Computed values

Formula	Symmetry	Case	Functional	Result
SrCu3Ge2	C2/m	(100) surface, 7.1 Å film	DFT (r2SCAN)	average nearest-neighbor distance 2.529 Å; separation of the film's two opposite outermost atomic planes 5.327 Å; minimum interatomic distance 2.362 Å
HfTeSe4	P2/m	sheet, 4 layers	HSE06+D3(BJ)	computed minimum direct energy gap 1.313 eV
VSnS2Se2	Pm	2D slab, 1-layer slab	rev-vdW-DF2	net spin moment 0.1 μB/atom
Be2Ge2PAs3	C2	-	DFT (r2SCAN)	E_form -0.3 eV/atom